When PtAgCu in I4mm is calculated with EAM (force field) (remark: doubtful: it relaxed to a cell whose proportions differ from the given one's by over 8%; without LO-TO splitting), the highest phonon wavenumber at q = 0 (without LO–TO splitting) is 206 cm-1.
When CaMgPd2Ga2 in P-3m1 is calculated with DFT-PBEsol (remark: without LO-TO splitting), the highest phonon wavenumber at q = 0 (without LO–TO splitting) is 261 cm-1.
When RbNbSe3 in Cmc2_1 is calculated with DFT-PBEsol (remark: without LO-TO splitting), the highest phonon wavenumber at q = 0 (without LO–TO splitting) is 313 cm-1.
When Al4AsSbBi2 in P2/m (at 2 GPa) is calculated with DFT-r2SCAN (remark: without LO-TO splitting), the highest phonon wavenumber at q = 0 (without LO–TO splitting) is 285 cm-1.
When CdBr2 in P3m1 is calculated with PET-OMAD-S+D3(BJ) (machine-learned potential) (remark: without LO-TO splitting), the highest phonon wavenumber at q = 0 (without LO–TO splitting) is 185 cm-1.
We ran DFT-HSE06 on BiTaO4 in I41/a (remark: without LO-TO splitting) and found that its highest phonon wavenumber at q = 0 (without LO–TO splitting) is 822 cm-1.
When LiYPdSi in F-43m is calculated with MACE-MPA-0 (machine-learned potential) (remark: without LO-TO splitting), the highest phonon wavenumber at q = 0 (without LO–TO splitting) is 397 cm-1.
We ran DFT-PBEsol on RhGeO4 in Cmmm (under uniaxial strain of +1% in the [010] direction) (remark: without LO-TO splitting) and found that its highest phonon wavenumber at q = 0 (without LO–TO splitting) is 774 cm-1.
We ran MACE-MPA-0 (machine-learned potential) on CsK3Au2Bi2 in Pm (remark: doubtful: it relaxed to a cell whose proportions differ from the given one's by over 8%; without LO-TO splitting) and found that its highest phonon wavenumber at q = 0 (without LO–TO splitting) is 145 cm-1.
We ran DFT-PBEsol on Mg2CdBN3 in P6_3/mmc (remark: without LO-TO splitting) and found that its highest phonon wavenumber at q = 0 (without LO–TO splitting) is 1754 cm-1.
We ran DFT-r2SCAN on Ag3AsS2Te2 in C2 (cell parameters taken from Ag3SbS2Te2) (remark: without LO-TO splitting) and found that its highest phonon wavenumber at q = 0 (without LO–TO splitting) is 319 cm-1.
We ran MACE-MPA-0 (machine-learned potential) on WRuAl2 in I4/mmm (remark: without LO-TO splitting) and found that its highest phonon wavenumber at q = 0 (without LO–TO splitting) is 343 cm-1.
When Ba2Pd2SiGe5 in Amm2 ([010], [100] shear strain component = +3.6%) is calculated with DFT-PBEsol (remark: without LO-TO splitting), the highest phonon wavenumber at q = 0 (without LO–TO splitting) is 285 cm-1.
When CB4Cl6O in R3m (at 4.5 GPa) is calculated with r²SCAN+D3(BJ) (remark: without LO-TO splitting), the highest phonon wavenumber at q = 0 (without LO–TO splitting) is 2225 cm-1.
We ran PET-OMat-S (machine-learned potential) on MAX-phase Nb2GeC (remark: without LO-TO splitting) and found that its highest phonon wavenumber at q = 0 (without LO–TO splitting) is 597 cm-1.
When NiSn in P63/mmc is calculated with DFT-PBEsol (remark: without LO-TO splitting), the highest phonon wavenumber at q = 0 (without LO–TO splitting) is 262 cm-1.
When Ba2AgCuTe2F2 in P-4m2 is calculated with DFT-r2SCAN (remark: without LO-TO splitting), the highest phonon wavenumber at q = 0 (without LO–TO splitting) is 245 cm-1.
When Ag2CuSbTe4 in I-42m (under uniaxial strain of -1% in the [100] direction) is calculated with DFT-PBEsol (remark: without LO-TO splitting), the highest phonon wavenumber at q = 0 (without LO–TO splitting) is 180 cm-1.
When CaZrGeO5 in C2/c ((001)-plane biaxial strain: +1.6%) is calculated with DFT-PBEsol (remark: without LO-TO splitting), the highest phonon wavenumber at q = 0 (without LO–TO splitting) is 829 cm-1.
We ran DFT-PBEsol on SrAg2PbCl6 in R-3 (4.5 GPa) (remark: without LO-TO splitting) and found that its highest phonon wavenumber at q = 0 (without LO–TO splitting) is 258 cm-1.
We ran DFT-r2SCAN on InAl3N4 in P3m1 (remark: without LO-TO splitting) and found that its highest phonon wavenumber at q = 0 (without LO–TO splitting) is 836 cm-1.
We ran PET-OMAD-S (machine-learned potential) on V6PdSi in Pm-3 (remark: without LO-TO splitting) and found that its highest phonon wavenumber at q = 0 (without LO–TO splitting) is 339 cm-1.
We ran PET-MAD-S 1.6 (machine-learned potential) on HfPd2Si in P6_3/mmc (remark: without LO-TO splitting) and found that its highest phonon wavenumber at q = 0 (without LO–TO splitting) is 325 cm-1.
We ran DFT-PBEsol on CaPdAlSi2 in I-4m2 ((100) in-plane biaxial strain of +3.6%, no out-of-plane cell relaxation) (remark: without LO-TO splitting) and found that its highest phonon wavenumber at q = 0 (without LO–TO splitting) is 372 cm-1.